First-principles data

## parallel bilayer of BN midway between Ab Bc and Ab Ca stacking, ε$_{biaxial}$ = -2%, registry given bottom first, anions in caps
r²SCAN+rVV10 results
remark: not checked against measurements
energy relative to Ab Bc stacking: 4.16 meV per unit cell
vdW gap d$_{vdW}$ (atomic plane to atomic plane): 3.324 angstrom